- H-covered 4H-SiC(11-20), reaction SiH4(g) + H* → SiH3* + H2(g) (exchange with a surface group; the molecule's Si atom gives one of its own H atoms to the leaving group, and takes the surface's) at a surface Si atom, 1.07 nm² cell: RPBE//r²SCAN+rVV10 (remark: not checked against measurements; the saddle covers only part of the step) activation barrier (from the adsorbed state) 2.26 eV, transition-state energy (relative to the separated reactants) 2.36 eV, reverse barrier (from the adsorbed products) 1.86 eV, overall barrier (largest rise from any state to a later one, desorption included) 2.36 eV
- hydroxylated α-cristobalite SiO$_2$(101) (single silanols, 4.9 OH/nm²), reaction Ge-O-H* + SiMe3(NMe2) → Ge-O-SiMe3* + HNMe2 (next cycle's ligand exchange; following O-H* + GeCl4 → O-GeCl3* + HCl and then O-GeCl3* + H2O → O-GeCl2(OH)* + HCl and then O-GeCl2(OH)* + H2O → O-GeCl(OH)2* + HCl and then O-GeCl(OH)2* + H2O → O-Ge(OH)3* + HCl; the grafted Ge is bonded to one O of the surface), 1.63 nm² cell: rev-vdW-DF2//r²SCAN+rVV10 (remark: r2SCAN+rVV10 missed its lab check on barriers) activation barrier (from the adsorbed state) 0.54 eV, transition-state energy (relative to the separated reactants) -0.41 eV, reverse barrier (from the adsorbed products) 0.85 eV
- InP(110) surface without adsorbates, reaction N2H4 → NHNH2* + H* (dissociative adsorption), 1.47 nm² cell: RPBE//r²SCAN+rVV10 (remark: r2SCAN+rVV10 missed its lab check on barriers) activation barrier (from the adsorbed state) 1.66 eV, transition-state energy (relative to the separated reactants) 0.96 eV, reverse barrier 0.86 eV
- ZnSnO$_3$ (amorphous), reaction Zn-O + NH3 → Zn-NH2 + H-O of one molecule with one Zn-O bond, at one 1.91 Å bond picked as typical, with the attacked Zn bonded to 4 O, and the leaving O to 2 Zn and 1 Sn at angles of 103° and 117° to the bond: rev-vdW-DF2 on r²SCAN+rVV10 geometries (remark: barely checked against measurements; a learned potential made the glass; other bonds change too; probably about 0.2 eV too low, to judge by coupled cluster on molecules; the search is unsure in glasses with a metal; next to no barrier is left with zero-point energy) activation barrier (from the molecule's lowest state beside the bond) 0.10 eV
- hydroxylated m-ZrO$_2$($\bar{1}$11) surface with 4.5 nm⁻² of bridging OH, reaction O-H* + Zr(OtBu)4 → O-Zr(OtBu)3* + tBuOH (first ligand exchange), 1.33 nm² cell: HSE06-D3(BJ)//r²SCAN+rVV10 (remark: r2SCAN+rVV10 missed its lab check on barriers) activation barrier (from the adsorbed state) 0.80 eV, transition-state energy (relative to the separated reactants) -2.25 eV, reverse barrier (from the adsorbed products) 0.01 eV
- 2×1-reconstructed Si(001) with all other surface sites terminated by Cl, reaction C2H2(g) → C2H2* (addition to dangling bonds; one C atom bonds to each site) at the two atoms of one dimer (bare Si and bare Si), 2.36 nm² cell: HSE06-D3(BJ)//r²SCAN+rVV10 (remark: r2SCAN+rVV10 missed its lab check on barriers) activation barrier (from the adsorbed state) 0.01 eV, transition-state energy (relative to the separated reactants) -0.83 eV, reverse barrier 2.54 eV
- (0001) surface of β-Si$_3$N$_4$ terminated by NH$_2$ (6.0 nm⁻²) and NH (6.0 nm⁻²), etch step (*N)2(*NH)Si(CH3) + HF(g) → (*N)2(*NH)SiF + CH4(g) (HF replacing CH3), 1.50 nm² cell: HSE06-D3(BJ)//r²SCAN+rVV10 (remark: r2SCAN+rVV10 missed its lab check on barriers; a higher saddle may lie on the way) activation barrier (from the adsorbed state) 2.23 eV, transition-state energy (relative to the separated reactants) 1.51 eV, reverse barrier (from the adsorbed products) 3.34 eV
- Ge(110):H, reaction Ga(CH3)3(g) + H* → Ga(CH3)2* + CH4(g) (exchange with a surface group; the two bonds swap partners) at a surface Ge atom, 1.36 nm² cell: HSE06-D3(BJ)//r²SCAN+rVV10 (remark: not checked against measurements) activation barrier (from the adsorbed state) 1.10 eV, transition-state energy (relative to the separated reactants) 0.56 eV, reverse barrier (from the adsorbed products) 1.92 eV, overall barrier (largest rise from any state to a later one, desorption included) 1.10 eV
- hydrogenated amorphous silicon, with 10% H (modelled as H12Si108), reaction Si-H + H2S → Si-SH + H2 of one molecule with one Si-H bond, at one 1.49 Å bond picked for a low transition state, with the attacked Si bonded to 1 H and 3 Si, and the leaving H to 1 Si: r²SCAN on r²SCAN+rVV10 geometries (remark: barely checked against measurements; a learned potential made the glass; other bonds change too; probably about 0.2 eV too low, to judge by coupled cluster on molecules) activation barrier (from the molecule's lowest state beside the bond) 1.73 eV
- (100)-oriented Si$_{0.5}$Ge$_{0.5}$ with every surface dimer passivated as Si–OH and Ge–H, on alternate sides of the dimer row, etch step (*Ge)2(*GeH)Si(OH) + H2O(g) + H2O(g) → (*Ge)(*GeH)Si(OH)2 + *GeH + H2O(g) (H2O breaking the Si-Ge back bond, with a second H2O as the proton's relay), at the Si that starts bonded to O at 1.66, Ge at 2.39, Ge at 2.39 and Ge at 2.46 Å, whose 2.39 Å bond breaks, 1.22 nm² cell: HSE06-D3(BJ)//r²SCAN+rVV10 (remark: r2SCAN+rVV10 missed its lab check on barriers; one random arrangement of the alloy) activation barrier (from the adsorbed state) 1.76 eV, transition-state energy (relative to the separated reactants) 0.50 eV, reverse barrier (from the adsorbed products) 1.24 eV
- a-SiOₓ (x = 1.5, Si$_{44}$O$_{66}$ model), reaction Si-Si + HCl → Si-Cl + H-Si of one molecule with one Si-Si bond, at the bond with the lowest transition state found: PBE0-D3(BJ) on r²SCAN+rVV10 geometries (remark: barely checked against measurements; the glass is a bond-switching model; probably about 0.2 eV too low, to judge by coupled cluster on molecules) activation barrier (from the molecule's lowest state beside the bond) 1.25 eV
- MgCl2(10-14), ligand transfer Cl* + Hacnac → acnac* + HCl (acnac = 4-iminopent-2-en-2-olate), which hands acnac to a top Mg atom (originally bonded to 5 Cl), 1.56 nm² cell: HSE06-D3(BJ)//r²SCAN+rVV10 (remark: r2SCAN+rVV10 missed its lab check on barriers) activation barrier (from the adsorbed state) 1.75 eV, transition-state energy (relative to the separated reactants) 0.24 eV, reverse barrier (from the adsorbed products) 0.11 eV
- otherwise clean GaAs(111)A with the 2×2 reconstruction, reaction AsH2C(CH3)3(g) + Cl* → AsHC(CH3)3* + HCl(g) (exchange with a surface group; the molecule's H atom bonds to the surface group's Cl atom, and the rest of the molecule stays on the surface) at a surface Ga atom, a neighbouring As bears H, 1.66 nm² cell: rev-vdW-DF2//r²SCAN+rVV10 (remark: not checked against measurements; the barrier may be largely the molecule's release from another site) activation barrier (from the adsorbed state) 1.40 eV, transition-state energy (relative to the separated reactants) 0.58 eV, reverse barrier (from the adsorbed products) 0.01 eV, overall barrier (largest rise from any state to a later one, desorption included) 1.61 eV
- ($\bar{1}$11)-oriented HfF$_4$ surface, ligand transfer F* + AlCl(CH3)2 → Cl* + AlF(CH3)2, which hands Cl to a top Hf atom (originally bonded to 6 F), 1.78 nm² cell: ωB97M-V//r²SCAN+rVV10 (remark: r2SCAN+rVV10 missed its lab check on barriers; a higher saddle may lie on the way; a lower path may exist) activation barrier (from the adsorbed state) 0.12 eV, transition-state energy (relative to the separated reactants) -1.58 eV, reverse barrier (from the adsorbed products) 0.09 eV
- hydroxylated rutile SnO$_2$(110) with 4.7 terminal OH and 4.7 bridging OH per nm², reaction O-GaEt2* + H2O → O-GaEt(OH)* + C2H6 (co-reactant's ligand exchange; following O-H* + GaEt3 → O-GaEt2* + C2H6; the grafted Ga is bonded to one O and one OH of the surface), 1.29 nm² cell: HSE06-D3(BJ)//r²SCAN+rVV10 (remark: r2SCAN+rVV10 missed its lab check on barriers; sensitive to the slab's thickness) activation barrier (from the adsorbed state) 1.31 eV, transition-state energy (relative to the separated reactants) 0.58 eV, reverse barrier (from an intermediate) 2.04 eV
- bare InAs(110), etch step *AsH2 + *AsH → *As + AsH3(g) (AsH3 forming from AsH2 and a neighbouring AsH; once the site has reacted with 3 HBr), 1.57 nm² cell: r²SCAN+rVV10 (remark: not checked against measurements; a higher saddle may lie on the way; the initial surface may have a lower form) activation barrier 1.36 eV, reverse barrier (from the adsorbed products) 0.55 eV